First-principles data

According to harmonic transition-state theory on rev-vdW-DF2, the reaction Sc(acac)3* → Sc(CH3C(O)CHC(CH2)O)(acac)2* + H* on Al/Sc-terminated Al3Sc(111) precovered with 3.4 C2H5 per nm² (2.03 nm² cell, acac: acetylacetonate) (remark: this method missed its lab check on clean surfaces' barriers; any barrier to entering the layer is left out; may be too fast, as any rise to the separated fragments isn't counted) has a common logarithm of the reaction probability per surface collision from the gas phase at 300 °C, layer blocking not included of -4.9.

At the HSE06 on r2SCAN geometries level, an O atom (bonded to 2 In and 1 Ga; 1.71 Å from the defect) at interstitial H (charge -1; as a hydroxyl; nearest metals Ga at 2.3 Å, Ga at 2.5 Å, In at 2.5 Å, Ga at 2.9 Å and In at 3.0 Å) in a-InGaO (In:Ga = 1:2) (remark: such values missed their lab check; a learned potential made the glass; metals trap two of the electrons, and in HSE06 such forms are almost never as stable as charge +1; includes a lasting rearrangement of the glass) shows a ¹⁷O NMR quadrupolar coupling parameter C_Q of -3.43 MHz.

At the LAK on r2SCAN geometries level, In:MgZnO$_{2}$ (Pmc2₁) at [In] = 6.6×10²⁰ cm⁻³, i.e. 3.12% of the Zn sites (ordered alloy supercell, periodic charge-neutral doping, pristine r2SCAN lattice constants, SOC not included) (remark: not checked against measurements) shows a cell volume times rms matrix element of the dopant potential between conduction states separated by 0.56 Å⁻¹ and lying 0.78 eV from the band edge of 220 eV Å³.

According to BEEF-vdW on rev-vdW-DF2 geometries, an ordered monolayer of the carboxylic acid C7H6O2 (R-COOH → RCOO* + H*, R = phenyl, H* on a surface anion) on bare AlN(10-10) (2.59 molecules per nm², 2 per cell) (remark: this kind of calculation missed its lab check; such changes were mostly too negative) has a work function change upon coating (vacuum level shift, no band bending) of -1.55 eV.

According to optB88-vdW//rev-vdW-DF2, the decomposition of HCHO* into HCO* and H* over Rh(111) with MeCp preadsorbed at 1.9 × 10¹⁴ cm⁻² (periodic surface cell of 1.57 square nanometres) (remark: the same calculation in rev-vdW-DF2 missed its lab check on clean surfaces' barriers; the clean surface's cell may differ in width) has a ΔE$_{a}$,app (covered − clean), with gas-phase reference states of -0.05 eV.

At the HSE06 (relaxed in HSE06) level, amorphous tin zinc oxide (Sn:Zn = 1:2 in atomic ratio) with interstitial hydrogen (remark: a learned potential made the glass; not checked against measurements) shows a site-to-site spread (SD) of the lowest single-hop O–O proton transfer barrier, q = +1 of 0.31 eV.

At the r2SCAN on r2SCAN+rVV10 geometries level, a Cl atom (in Cl4Ta; bonded to Ta, and to Ga of the surface; Cl-Ta 2.40 Å, Cl-surface Ga 2.36 Å; one of 2 alike) of reacted TaCl5 (split into Cl4Ta (on Ga and O) and Cl (on Ga)) on beta-Ga$_{2}$O$_{3}$ (010) (clean surface) (surface coverage 0.73 nm⁻²) (remark: the surface is metastable, as it has a lower form; other products may be lower) shows an atoms-in-molecules (AIM) charge on Cl in the ground state of -0.55 e, a Bader atomic charge q(Cl) in the core-hole final state, hole charge counted of 0.07 e and a gain in QTAIM electron population of the adsorbate due to the core hole (exaggerates the charge transfer) of 0.28.

According to ωB97M-V/SMD//B3LYP-D4, the aqueous cleavage of the Ge-Ge bond of Ge(OH)2-Ge on an edge of a ten-atom cage cut from germanium and capped with H, as on a (100) face (a cluster model of germanium) by HF2⁻ (associative attack at 1 molar etchant, with 3 more water molecules included explicitly) (remark: this method missed its lab check; the change with temperature is unreliable; ωB97M-V's barriers for Ge and SiGe are far above those from measured etch rates) has a Gibbs energy of activation at 80 °C taken as the largest increase from the reactants or any preceding minimum of 127.0 kJ mol⁻¹ and a log10 of the Eyring rate constant per bond (s⁻¹) at 80 °C and 1 M etchant of -5.9.

According to rev-vdW-DF2, an ordered monolayer of the amine C4H11N (R-NH2 → RNH2*, R = butyl) on bare Al(111) (3.63 molecules per nm², 1 per cell) (remark: this kind of calculation missed its lab check; such tilts were far too large) has a θ$_{tilt}$ of the chains (vs surface normal) of 56 °.

According to r2SCAN+rVV10, the reaction Ge-O-H* + InMe3 → Ge-O-InMe2* + CH4 (next cycle's ligand exchange; following O-H* + GeCl4 → O-GeCl3* + HCl and then O-GeCl3* + H2O → O-GeCl2(OH)* + HCl and then O-GeCl2(OH)* + H2O → O-GeCl(OH)2* + HCl and then O-GeCl(OH)2* + H2O → O-Ge(OH)3* + HCl; the grafted Ge is bonded to one O of the surface) on α-cristobalite SiO$_{2}$(101) at a hydroxyl coverage of 4.9 nm⁻² (one OH per silanol Si) (computational cell spanning 1.63 nm^2) has a highest occupied orbital energy E$_{HOMO}$ of the reacted slab (vacuum level at zero, any gaseous product desorbed) of -6.76 eV, a lowest unoccupied orbital energy of the slab on the vacuum scale after the step, once any gaseous product has left of -1.88 eV and a Δμ$_{⊥}$ per cell after the step vs. the surface before it (positive outward, any gas product removed) of -0.23 e Å.

At the PBEsol level, wurtzite-type ZnO with beryllium substituted on 8.33% of the cation sites ((0001) film, 0% biaxial strain, one Zn$_{44}$Be$_{4}$O$_{48}$ SQS, lowest-barrier unconstrained switching path found, 48 f.u.) (remark: not checked against measurements) shows an activation barrier for ferroelectric switching of 56.6 meV per formula unit.

According to DD-r2SCAN + one-dimensional multiphonon theory with HSE06 coupling, Ca on Ga's site next to a vacancy of Ga in wurtzite GaN (P63mc) (net spin 0 μB at charge 0 and 1 μB at charge -1) (remark: a lower electronic state was found; such values missed their lab check badly, and real capture can be far faster) has a direct multiphonon-emission cross section for conduction-band electron capture at room temperature, q = 0 of 1.3e-16 cm².

At the r2SCAN + harmonic transition-state theory level, Si dangling bond back-bonded to two Si and one O near the HfO$_{2}$/Si(001) interface (0.6 Å into the Si from interface 2, the lower (001) face of Si against HfO2, total charge 0, reaction: among the atoms of Si-F + H2O, a step that breaks Si-F, Hf-O, O-Hf, Hf-O and O-H and forms Si-O, O-Hf, O-H, Hf-F and Hf-O) (remark: one path at one site in one model; a more direct path may be much lower; an end point may not be fully relaxed; the products have a lower arrangement; only H's modes are counted; no tunnelling; not checked against measurements) shows a factor by which the reverse reaction is faster with hydrogen than with deuterium at 125 °C of 0.9 and a factor by which the reverse reaction is faster with hydrogen than with deuterium at 400 °C of 1.1.

At the PBEsol level, the band of the O-C stretch of CH3 bonded to O (one mode per cell) at the reacting site before the step OMe* → O* + CH3* (earlier: OMe is adsorbed alone) on bare (0001)-oriented Ru (slab model with a cell area of 1.0 nm²) (remark: not checked against measurements) shows an IR intensity per cell from the dynamic dipole normal to the surface of 45 km/mol.

At the rev-vdW-DF2 level, the reaction Ti(CH2)(CH3)Cp2* → Ti(CH3)Cp2* + CH2* on Si-terminated C49-TiSi2(021) (axes a < c < b) shows a length of the breaking Ti-C bond in the transition state of 3.10 Å, an abs(ν$_{imag}$) at the TS, rigid slab of 37 cm⁻¹, a net Bader charge of the adsorbate at the transition state of -0.67 e and a ZPE correction to the forward barrier of 0.00 eV.

At the HSE06 level, the Cl$_\text{C}$-Ga$_\text{Si}$ associate in 4H-silicon carbide (P6$_{3}$mc, hexagonal) (4H polytype, charge +1, spin 1/2, on the hexagonal site of C and the hexagonal site of Si, about Cs symmetry, nucleus: Si with 4 C at 1.89 to 1.91 Å and 1 Si at 2.63 Å, 2.63 Å from the atom with the most spin) shows a Voronoi spin population of the atom of 0.052 electrons, a N$_{p}$↑ − N$_{p}$↓ in the atom's PAW sphere of 0.001 electrons and a d contribution to the site's PAW-sphere spin magnetisation of 0.015 electrons.

According to RPBE, indium arsenide (InAs) (F$\bar{4}$3m, cubic) (fully relaxed (111)[11$\bar{2}$] shear deformation) has a true shear stress at a shear strain of 1.4% of 0.27 GPa, a true shear stress at a shear strain of 3.5% of 0.66 GPa, a true shear stress at a shear strain of 7% of 1.23 GPa, a true shear stress at a shear strain of 10.5% of 1.73 GPa, a true shear stress at a shear strain of 14% of 2.17 GPa and a true shear stress at a shear strain of 17.5% of 2.52 GPa.

According to DD-r2SCAN, a N$_\text{O}$ center in cubic yttrium oxide (Ia$\bar{3}$, cubic) (spin magnetic moments of 1 and 0 μB in charge states +2 and +1, respectively) (remark: one charge is never the lowest (negative U); the spin is unsure; the host also self-traps holes; such values missed their lab check) has an emission FWHM at 0 K for hole capture in charge state +1 of 0.60 eV.

According to r²SCAN, O bound to the C vacancy in dimolybdenum carbide (Mo$_{2}$C) (Pbcn, orthorhombic) (O adjacent to 6 Mo) (remark: not checked against measurements; the lowest interstitial has a host atom off its site, which may take a high barrier to reach; in the undisturbed crystal it would dissolve less, bind to vacancies more strongly and perhaps move faster) has an interstitial O–vacancy binding energy without zero-point correction (positive = attractive) of 1.32 eV and an interstitial O–vacancy binding energy including zero-point energy (positive = attractive) of 1.36 eV.

At the binary-encounter-Bethe (BEB) theory on G0W0 levels//ωB97X-D3(BJ) level, gaseous Mo(OEt) (name: ethoxomolybdenum) (remark: not checked against measurements) shows an electron-impact ionization rate constant (Maxwellian EEDF, T$_{e}$ = 2 eV) of 1.2e-15 m³/s, an electron-impact ionization rate constant (Maxwellian EEDF, T$_{e}$ = 3 eV) of 6.5e-15 m³/s, an electron-impact ionization rate constant (Maxwellian EEDF, T$_{e}$ = 5 eV) of 3.1e-14 m³/s and an electron-impact ionization rate constant (Maxwellian EEDF, T$_{e}$ = 10 eV) of 1.3e-13 m³/s.

At the transition-state theory with Eckart tunneling on PBE0-D3(BJ)//ωB97X-D3(BJ) level, the protolysis reaction HfF$_{4}$(g) + CH$_{3}$C(O)OH(g) → Hf(CH$_{3}$C(O)O)F$_{3}$(g) + HF(g) (remark: the same calculation in ωB97M-V missed its lab check on rates; overstated, as the saddle lies below the reactants) shows a common logarithm of the high-pressure limiting rate coefficient in cm³ molecule⁻¹ s⁻¹ at 100 °C of -11.3, a common logarithm of the high-pressure limiting rate coefficient in cm³ molecule⁻¹ s⁻¹ at 200 °C of -12.0, a common logarithm of the high-pressure limiting rate coefficient in cm³ molecule⁻¹ s⁻¹ at 300 °C of -12.4 and a common logarithm of the high-pressure limiting rate coefficient in cm³ molecule⁻¹ s⁻¹ at 400 °C of -12.6.

At the LAK on r2SCAN geometries level, a Zn atom (bonded to 5 O at 1.95 to 2.46 Å) in a-InZnO (In:Zn = 1:2) (pristine structure from quench run 4) (remark: such values missed their lab check; a learned potential made the glass) shows a ⁶⁷Zn quadrupole coupling constant (C_Q) of -17.4 MHz.

According to r2SCAN+rVV10, orthorhombic antipolar ZrO$_{2}$ (space group No. 61, Pbca) containing strontium on 3.12% and molybdenum on 3.12% of its cation sites (0 GPa, Zr$_{30}$SrMoO$_{64}$ quasirandom supercell, single configuration) has a mean Sr charge state from Bader partitioning, positive for electron loss of 1.59 e, a mean Zr charge state from Bader partitioning, positive for electron loss of 2.69 e, a mean Mo charge state from Bader partitioning, positive for electron loss of 2.85 e and a mean O charge state from Bader partitioning, positive for electron loss of -1.33 e.

According to ωB97M-V/C-PCM//B3LYP-D4, the HF-assisted Si-O hydrolysis step in aqueous etching of SiO$_{2}$ (modeled by the Si(OSiH$_{3}$)$_{2}$(OH)-OSiH$_{3}$ cluster) (associative attack at 1 molar etchant, with 3 more water molecules included explicitly) (remark: this method missed its lab check) has a Gibbs free energy change from the separated reactants to the product complex at 25 °C of 40.8 kJ mol⁻¹.